DFT results

Crystal	System	Theory	Remark	Electronic energy of the quartet relative to the sextet [eV]
gaseous Cr(PF3)2⁻	sextet, anion of: bis(trifluorophosphine)chromium	r²SCAN-D4//ωB97X-D3(BJ)	the quartet is spin-contaminated, so the true gap may differ much	0.55
gaseous MoMeF⁻	sextet, anion of: fluoro(methyl)molybdenum	r²SCAN-D4//ωB97X-D3(BJ)	a ground state's spin is unsure	0.35
gaseous VCp⁻	sextet, anion of: (cyclopentadienyl)vanadium	B2GP-PLYP-D3(BJ)//ωB97X-D3(BJ)	a ground state's spin is unsure	0.01
gaseous MoF(OH)⁻	sextet, anion of: fluoro(hydroxo)molybdenum	ωB97M-V//ωB97X-D3(BJ)	a ground state's spin is unsure	-0.15
gaseous MoCl(OMe)⁻	sextet, anion of: chloro(methoxo)molybdenum	B2GP-PLYP-D3(BJ)//ωB97X-D3(BJ)	-	0.37
gaseous CoS2	name: cobalt disulfide	B2GP-PLYP-D3(BJ)//ωB97X-D3(BJ)	the quartet is spin-contaminated, so the true gap may differ much; a ground state's spin is unsure	0.06
gaseous Fe(O2CH)	name: (formato)iron	PBE0-D3(BJ)//ωB97X-D3(BJ)	the quartet is spin-contaminated, so the true gap may differ much; a ground state's spin is unsure	0.41
gaseous NbCl⁻	sextet, anion of: niobium monochloride	ωB97M-V//ωB97X-D3(BJ)	a ground state's spin is unsure	0.01
gaseous Mo(PF3)2⁺	sextet, cation of: bis(trifluorophosphine)molybdenum	ωB97M-V//ωB97X-D3(BJ)	a ground state's spin is unsure	0.12
gaseous CoF2Cl⁺	sextet, cation of: chlorodifluorocobalt	ωB97M-V//ωB97X-D3(BJ)	the quartet is spin-contaminated, so the true gap may differ much; a ground state's spin is unsure	0.05
gaseous FeO(OH)2⁻	sextet, anion of: dihydroxooxoiron	B2GP-PLYP-D3(BJ)//ωB97X-D3(BJ)	-	0.92
gaseous ReS	name: rhenium monosulfide	ωB97M-V//ωB97X-D3(BJ)	a ground state's spin is unsure	0.11
gaseous Mo(PMe3)⁻	sextet, anion of: (trimethylphosphine)molybdenum	ωB97M-V//ωB97X-D3(BJ)	the quartet is spin-contaminated, so the true gap may differ much	0.39
gaseous NbBr⁻	sextet, anion of: niobium monobromide	PBE0-D3(BJ)//ωB97X-D3(BJ)	a ground state's spin is unsure	0.45
gaseous Mo(dmae)	name: (2-dimethylaminoethoxo)molybdenum	PBE0-D3(BJ)//ωB97X-D3(BJ)	the quartet is spin-contaminated, so the true gap may differ much	0.68
gaseous MoHCl⁺	sextet, rearranged, cation of: chlorohydridomolybdenum	B2GP-PLYP-D3(BJ)//ωB97X-D3(BJ)	-	0.52